Calculated properties

DFT (PBEsol) run on InAu2Sb (space group #59), (100)-oriented surface, 8.8 Å thin film finished: electronic density of states near the Fermi level (within about 0.2 eV) = 0.334 states/eV per atom
vdW-DF-cx run on CdSnAsSb (space group #24) (remark: doubtful: it includes the strain energy of another functional's geometry) finished: enthalpy of formation = 0.01 eV/atom
HSE06 hybrid DFT run on AgCu4Al3 (space group P3m1), (11-20) surface, 5.5 Å film (remark: doubtful: it includes the strain energy of another functional's geometry) finished: γ_surf = 1.10 J/m²
optB88-vdW run on LaYAuZn (space group #216), Au-site Ag (AgAu), 1 out of 8 finished: electronic density of states near the Fermi level (within about 0.4 eV) = 0.973 states/eV per atom
r2SCAN meta-GGA run on Mg2InAl3O8 (space group #12), neutral Al monovacancy (VAl) (4-fold site), 28 atoms/cell finished: average nearest-neighbor outward relaxation at the defect site = 0.225 angstrom, greatest distance moved by any host atom = 0.436 angstrom
MACE-MPA-0 (machine-learned potential) run on Ti3Ir2NiSi3 (space group #189) finished: mean atomic volume = 14.0 Å³ per atom
HISS run on CdHg2SSe2 (space group #36), (100)-oriented surface, 12.8 Å thin film finished: theoretical E_gap = 1.86 eV
SOGGA run on AlNbO4 (space group #109), Al-site Hg (HgAl), 1 out of 6 (remark: doubtful: it includes the strain energy of another functional's geometry) finished: substitution energy E_sub = 8.82 eV
r2SCAN meta-GGA run on TiNb2WAl12 (space group #35), neutral interstitial C atom (C_i), 48 atoms/cell finished: greatest distance moved by any host atom = 0.123 angstrom
LAK run on cubic double perovskite Sr2AlSbO6, neutral Sr monovacancy (VSr), 40-atom cell, chemical potentials of the pure elements (remark: doubtful: it includes the strain energy of another functional's geometry) finished: E_form = 9.29 eV
r2SCAN meta-GGA run on Hf4MoC3N2 (space group #166), N-site B (BN), 1 out of 6 finished: a-axis lattice constant = 3.230 angstrom, cell length c = 39.24 angstrom, mean dopant–neighbour distance over the 6 closest atoms = 2.319 angstrom, relative change in mean atomic volume = 1.070 %
PET-OMat-S (machine-learned potential) run on Nb2Si (space group #140), (101)-oriented surface, 9.8 Å thin film finished: γ_surf = 2.32 J/m²
r2SCAN meta-GGA run on Sr2Zn3Ga4Ge (space group P-4m2), neutral Ge-on-Zn antisite (5-fold site), 30-atom cell, from the pure elements finished: E_form = -0.05 eV
rev-vdW-DF2 run on In3GaAs4 (space group #156), (11-20)-oriented surface, 6.3 Å thin film finished: CBM depth below vacuum = 4.41 eV
rVV10 run on Bi3SbSeTe5 (space group #160), Se-site S (SSe), 1 out of 4 finished: theoretical widest DOS gap near the Fermi level EF = 0.229 eV, theoretical energy separation between the highest filled and lowest empty states = 0.229 eV
r2SCAN meta-GGA run on Ti2W2CrMoCo10 (space group #44) finished: magnetization M = 0.38 μB/atom
r2SCAN meta-GGA run on MgSnSi2O6, neutral O monovacancy (VO) (next to 1 Mg and 2 Si) in a sheet, 30 atoms/cell (remark: doubtful) finished: ionization potential = 3.26 eV
MEAM (force field) run on FeCoNi3 (space group R3m), (11-20) surface, 8.6 Å film finished: γ_surf = 2.08 J/m²
DFT (PBEsol) run on Ta2Au (space group I4/mcm) finished: mean atomic volume = 18.0 Å³ per atom
rev-vdW-DF2+U run on η-Ti3Cu3O finished: electronic density of states near the Fermi level (within about 0.4 eV) = 0.831 states/eV per atom
r2SCAN meta-GGA run on Sr8RhAu2 (space group #12), Au-site Cu (CuAu), 1 out of 6 finished: a-axis lattice constant = 13.41 angstrom, b-axis lattice constant = 9.647 angstrom, cell length c = 7.355 angstrom, mean dopant–neighbour distance over the 7 closest atoms = 3.254 angstrom, relative change in mean atomic volume = -0.148 %
DFT (PBEsol) run on Ir3Zn2 (space group #166) finished: lowest optical phonon frequency at Γ (imaginary shown as negative) = 44.84 cm-1
BEEF-vdW run on ScAuAgGa, (110) film, ca. 9 Å thick, outermost silver exchanged for copper finished: electronic density of states near the Fermi level (within about 0.2 eV) = 0.474 states/eV per atom
r2SCAN meta-GGA run on CsKCdSn (space group #38), neutral antisite K on the Cs sublattice (KCs), 32-atom cell, chemical potentials of the pure elements finished: E_form = -0.01 eV